Simulation summary

Crystal; Space group; Functional; Remark; Result
Sr2YRh4Sn3; P-4m2; r²SCAN; -; states at Fermi level with spin-orbit coupling 0.48 per eV per atom
Ni3Fe2V(PO4)6; R3; r2SCAN+U; -; "plasma frequency 0.50 eV; rms Fermi velocity 0.75 ×10⁵ m/s; resistivity times mean free path 160 ×10⁻¹⁶ Ω m²; lowest plasma frequency 0.32 eV; highest plasma frequency 0.57 eV; resistivity times mean free path along best axis 129 ×10⁻¹⁶ Ω m²"
ullmannite-type PdSbTe; -; r²SCAN; -; "reflectance (450 nm) 60 %; reflectance (550 nm) 51 %; reflectance (633 nm) 53 %; reflectance (650 nm) 53 %"
Nb12RuAu3; Pmmm; r²SCAN; -; "permittivity at 633 nm (ε1) -8.4; permittivity at 633 nm (ε2) 35"
Ag2Te2O7; Imma; r²SCAN; -; "plasma frequency 0.55 eV; rms Fermi velocity 1.34 ×10⁵ m/s; resistivity times mean free path 304 ×10⁻¹⁶ Ω m²; lowest plasma frequency 0.48 eV; highest plasma frequency 0.62 eV; resistivity times mean free path along best axis 227 ×10⁻¹⁶ Ω m²"
GdRe4Si2; Pnnm; r²SCAN; -; "mean Bader basin volume (Gd) 15.6 Å³; mean Bader basin volume (Re) 17.6 Å³; mean Bader basin volume (Si) 13.2 Å³"
La5NiZn2; Pbam; r²SCAN; -; resistivity times mean free path along worst axis 53.7 ×10⁻¹⁶ Ω m²
MgSeF6; P21/c; r²SCAN; -; "electron density of states mass 3.2 m_e; effective density of conduction states at 300 K 1.4e+20 per cm³; distance to the next conduction band 0.00 eV; hole mass 11 m_e; hole density of states mass 23 m_e; effective density of valence states at 300 K 2.8e+21 per cm³"
CrCo3Ni12; P4/mmm; r²SCAN; -; "plasma frequency 4.21 eV; rms Fermi velocity 2.66 ×10⁵ m/s; resistivity times mean free path 9.55 ×10⁻¹⁶ Ω m²; lowest plasma frequency 3.34 eV; highest plasma frequency 4.59 eV; resistivity times mean free path along best axis 7.78 ×10⁻¹⁶ Ω m²"
Ba2ScPt4Ga3; P-4m2; r²SCAN; -; "wavelength (dip in reflectance) 410 nm; reflectance (dip in reflectance) 35 %"
RbGdBeF6; P21/m; r²SCAN; -; "quadrupole coupling size (Gd) 242 MHz; highest NQR line (Gd) 129 MHz; field gradient Vzz (Be) -0.065 ×10²¹ V/m²; field gradient's asymmetry (Be) 0.93; quadrupole coupling size (Be) 0.083 MHz; highest NQR line (Be) 0.047 MHz"
CsFe(SO4)2; P-3; r2SCAN+U; -; "elastic constant (C11) 73.9 GPa; elastic constant (C12) 7.3 GPa; elastic constant (C13) 18.0 GPa; elastic constant (C33) 36.0 GPa; elastic constant (C44) 21.3 GPa; elastic constant (C14) -2.9 GPa"
BaCuZnGa; R3m; r²SCAN; -; "wavelength (dip in reflectance) 420 nm; reflectance (dip in reflectance) 33 %"
La6RuIr2; P21/c; r²SCAN; -; formation energy -0.52 eV/atom
FeNbN; P4/nmm; HSE06; -; calculated band gap 0.00 eV
Cs2BeTe2; Ibam; r2SCAN+rVV10; -; mean electron effective mass 0.70 m_e
MnH2Cl6; C2/c; r2SCAN+U+rVV10; -; "electrons per atom (filled shells, Mn 3d) 5.1; band centre from the valence band top (filled shells, Mn 3d) -4.08 eV; electrons per atom (filled shells, H 1s) 0.4; band centre from the valence band top (filled shells, H 1s) -4.91 eV; electrons per atom (filled shells, Cl 3p) 5.3; band centre from the valence band top (filled shells, Cl 3p) -1.97 eV"
YAgTe2; R-3m; r2SCAN+rVV10; -; "nearest neighbours (Ag–Te) 2.61 Å; nearest neighbours (Y–Te) 3.07 Å"
InTi3Se6; R-3; r2SCAN+rVV10; -; "mean Bader charge (In) 0.75 e; mean Bader charge (Ti) 1.68 e; mean Bader charge (Se) -0.97 e"
Y4Al3; P6/mmm; r²SCAN; metallic, and in good metals electrons carry most of the heat; "bulk over shear modulus 1.47; longitudinal sound speed 5.30 km/s; transverse sound speed 3.16 km/s; mean sound speed 3.50 km/s; Debye temperature 359 K; minimum lattice thermal conductivity 0.77 W/(m K)"
LaMgCuAg; F-43m; r²SCAN; -; "absorption of a small sphere in water (400 to 700 nm) 24 μm²/μm³; absorption of a small sphere in water (700 to 1350 nm) 6.6 μm²/μm³"
Fe2CoSn3; Cmmm; r²SCAN; -; "magnetisation 0.71 T; spin polarisation at Fermi level -29 %"
Sc3GeN2; P63/mmc; HSE06; -; calculated band gap 0.00 eV
SrMnTi(PO4)3; Cc; r2SCAN+U; -; magnetisation 0.20 T